Simulation summary

(10-10)-oriented Ti3Mo3Ge2Si surface (P-62m), 12.0 Å film / LDA / work function 4.44 eV
(11-20)-oriented CaPtAs surface (P-6m2), 6.3 Å film / HSE06 / work function 3.65 eV
(100)-oriented SrCu4Ga4 surface (I4/m), 8.3 Å film / BEEF-vdW / work function 4.25 eV
Ge3Te4, (001) film, about 12 Å thick, with Se for the outermost Te / LDA / work function 5.31 eV
(100)-oriented YTiGe surface (I4/mmm), 8.0 Å film / LDA (remark: doubtful) / work function 3.59 eV
YSc2Sb3 (I4/mmm), (100) surface, 6.3 Å film / r2SCAN+SOC / work function 4.14 eV
(001)-oriented In5Sn2 surface (C2/m), 7.4 Å film / HSE06 / work function 4.07 eV
(10-10)-oriented Zr3MnAl3Si2 surface (P-62m), 5.7 Å film / r2SCAN / work function 3.56 eV
(110)-oriented TiPt2Al surface (P4/mmm), 6.0 Å film / PBEsol / work function 4.62 eV
(11-20)-oriented Co6PdNi surface (P3m1), 6.3 Å film / HSEsol (remark: doubtful: the cells may be in different spin or electronic states, so their differences needn't come from the stated change) / work function 4.30 eV
(101)-oriented Ta4NiP surface (P4/mcc), 7.6 Å film / r2SCAN / work function 4.23 eV
(110)-oriented Ni5Ge surface (Cmme), 6.0 Å film / r2SCAN / work function 4.88 eV
(100)-oriented WMoCr surface (P4/nmm), 7.6 Å film / r2SCAN / work function 3.99 eV
(010)-oriented ZnP2 surface (Pna21), 7.6 Å film / r2SCAN (remark: doubtful) / work function 5.20 eV
(110)-oriented YRhPdZn surface (F-43m), 9.1 Å film / HSE06 / work function 3.43 eV
(110)-oriented Ti2Mo2Ru surface (I4/mmm), 6.5 Å film / r2SCAN / work function 4.52 eV